formula	space group	case	functional	remark	result
Pt3 V1	No. 221	-	PBE	doubtful	mean Fermi velocity 2.394 10⁵ m/s
titanium monosulfide (TiS)	No. 194	(10-10) surface, 5.6 Å film	PBE	-	computed band gap 0.00 eV
Se4 Ta1 Zr1	No. 15	Al replacing Zr (Al_Zr), 16.7% Al	PBE+D3(BJ)	-	lattice constant a 12.09 Å; lattice constant b 7.174 Å; lattice constant c 6.195 Å; mean distance from the doped site to its 6 nearest neighbours 2.554 Å; change in volume per atom -0.196 %
ordered Hf0.75Zr0.25S1.25Se0.75	No. 6	-	PBE+D3(BJ)	-	energy of formation -1.56 eV per atom